[LAK with a full core hole on r2SCAN geometries] low-density amorphous structure of InGaZnO4 at 5.24 grams per cubic centimetre, O atom (neighbours Ga at 1.87 Å (which has 4 O), Zn at 1.89 Å (3 O), Zn at 2.06 Å (4 O), Zn at 2.12 Å (4 O); 3.26 Å from the defect) at an O vacancy (charge +2; the missing O was bonded to 2 Ga and 2 Zn; nearest metals Zn at 1.8 Å, Zn at 2.5 Å, Ga at 2.5 Å, Ga at 2.6 Å and Zn at 3.5 Å) (remark: such values missed their lab check; a learned potential made the glass; includes a lasting rearrangement of the glass): O K-edge absorption onset shift relative to the same atom without the defect = -0.11 eV, defect-induced shift of the same atom's O K-edge absorption centroid = 0.41 eV